Simulation summary

rev-vdW-DF2 run on α-cristobalite SiO2(101) with 4.9 single silanols per nm², band of the Si-O stretch of OH bonded to Hf and Si (mixed with the torsion of OH bonded to Si; 2 modes per cell) at the reacting site before the step Hf-O-H* + Hf(NMe2)4 → Hf-O-Hf(NMe2)3* + HNMe2 (earlier: HfCl4 binds at O-H and loses Cl as HCl, then H2O replaces the grafted group's Cl with OH, releasing HCl (three times)), 1.6 nm² cell finished: ⟨d⟩ of the stretching bonds = 1.682 Å
rev-vdW-DF2 run on clean Mo(110) surface, band of the antisymmetric Mo-N stretch of NH2 bonded to two Mo (2 modes per cell) at the reacting site after the step N2H4 → NH2* + NH2* (N2H4 dissociates at its N-N bond), A_cell = 1.1 nm² (remark: the product may have lower forms) finished: ⟨d⟩ of the stretching bonds = 2.179 Å
GGA-PBEsol run on Ru(0001), with a quarter layer of O in hcp hollows (2×2), band of the antisymmetric Pt-C stretch of CH3 bonded to Pt (mixed with the skeletal bend at CH bonded to two C and Pt; 3 modes per cell) at the reacting site after the step Pt(MeCp)Me3 → C9H15Pt* + H* (Pt(MeCp)Me3 dissociates at a C-H bond of the ring's methyl), 1.0 nm² cell (remark: the product may have lower forms) finished: ⟨d⟩ of the stretching bonds = 2.049 Å
r²SCAN+rVV10 run on α-Al2O3(0001) (hydroxylated, bridging OH: 15.3 nm⁻²), band of the Hf-O stretch of O bonded to two Al and Hf (mixed with the Al-O stretch of O bonded to two Al and Hf; one mode per cell) at the reacting site after the step O-H* + HfCl4 → O-HfCl3* + HCl, A_cell = 1.4 nm² (remark: the product may have lower forms) finished: ⟨d⟩ of the stretching bonds = 1.979 Å, Cartesian IFC between the bonded atoms in the bond direction = 14.5 eV/Å², proportion of the band due to the named motion = 48 %